| compound | symmetry | case | method | remark | result |
|---|---|---|---|---|---|
| LiSr3NbO6 | R-3c | - | HSE06 | - | calculated largest eigenvalue gap in the neighborhood of the Fermi level 4.883 eV; calculated HOMO-LUMO energy gap ΔEHL 4.883 eV |
| PtCoZr₄ | I422, #97 | (1 0 0) facet, 13.0 Å thick film | PBEsol | - | electronic DOS in a window of about ±0.2 eV centered on the Fermi energy 1.237 states/eV per atom |
| TiCoSi | P21/m | - | LDA | doubtful: it includes the strain energy of another functional's geometry | ΔEf -0.89 eV atom⁻¹ |
| ZnCd₂SeTe₂ | Cmc2₁, #36 | (0 1 0) facet, 7.6 Å thick film | PBEsol | - | surface energy σ 0.26 J/m² |
| NiIrSe₄ | C2/m, #12 | - | r2SCAN+D3(BJ) | - | a-axis lattice constant 11.79 Å; lattice parameter b 3.628 Å; cell parameter along the c axis 6.264 Å; density ρ 8.262 g/cm^3; mean nearest-neighbour distance 2.414 Å; conventional unit cell angle β 121.8 degrees |
| AlGa₂NP₂ | I-4m2, #119 | (1 0 0) facet, 3.6 Å thick film | AM05 | doubtful: it includes the strain energy of another functional's geometry | surface energy σ 0.67 J/m² |
| PtHf₃Se₈ | P-3m1, #164 | neutral Pt_Se center (site 4 of 4), 48 atoms/cell | M05-2X | - | calculated largest eigenvalue gap in the neighborhood of the Fermi level 2.769 eV; calculated HOMO-LUMO energy gap ΔEHL 2.769 eV |
| Nb4AuZnC2 | P-6m2 | - | r²SCAN | - | electronic DOS in a window of about ±0.4 eV centered on the Fermi energy 0.457 states/eV per atom |
| La4IrO7 | C2/m | Ba substituting for La (8-fold site), 1 in 12 | vdW-DF-cx | doubtful: it includes the strain energy of another functional's geometry | substitution energy 2.73 eV |
| PtBa₆Sb₂ | P31m, #157 | In_Sb center, substituted fraction x = 1/6 | PBEsol | - | substitution energy 1.62 eV |
| Nb₅HfC₄ | C2/m, #12 | (1 0 0) facet, 6.6 Å thick film | PBEsol | - | surface energy σ 2.41 J/m² |
| BaCa4Zn | P4/mmm | neutral H interstitial, 24-atom cell, from the pure elements | SOGGA | doubtful: it includes the strain energy of another functional's geometry | defect formation energy -0.75 eV |